Computed values

HfCrRuAl (F-43m, cubic), all spins aligned parallel; DFT (LDA); largest spin moment on one atom 2.617 μB
In5AlP5Sb (Pmm2, orthorhombic); DFT-PBEsol (remark: doubtful: the gap is so narrow that the bands may be inverted); electron effective mass 0.05 m_e
HgCd2Te3 (Cm, monoclinic), with the lattice vectors of HgZn2Te3; PET-OMAD-S (machine-learned potential); Poisson's ratio (Hill average) 0.376; longitudinal speed of sound in a polycrystal 2.684 km/s; transverse speed of sound in a polycrystal 1.198 km/s; elastic Debye temperature 129.5 K
CaBi2SnO6 (R3); DFT (LDA); volume 14 Å³/atom
SrPtGa6 (P4/mmm); DFT (LDA); volume 19 Å³/atom
CoNiAl12 (P-1, triclinic); DFT-PBEsol; calculated band gap 0.0 eV
Hf4SnSSe9 (Cm, monoclinic); rev-vdW-DF2; volume 25 Å³/atom
CdPb3Se2Te2 (R3m); DFT (LDA) (remark: doubtful: it includes the strain energy of another functional's geometry); formation energy -0.4 eV/atom
BaMoSe3 (P63/mmc), at 1 GPa; DFT-PBEsol; density of states within about 0.2 eV of the Fermi level 0.434 states/eV per atom; spin polarisation near the Fermi level 58.52 %; largest spin moment on one atom 1.077 μB
TlAgPtF6 (P312); DFT-r2SCAN; volume 18 Å³/atom
gray arsenic, +2% uniaxial deformation along [1-100], cell otherwise fixed; rVV10; energy relative to the unstrained cell 3.496 meV/atom; uniaxial stress, positive in tension 2.363 GPa
Nb2V2Si4As3P (I4mm, tetragonal); DFT-r2SCAN; density 6.055 g/cm³; mean distance to the nearest neighbour 2.547 Å; lattice constant a 4.851 Å; lattice constant c 15.29 Å; mean distance from the Nb site to its 9 nearest neighbours 2.676 Å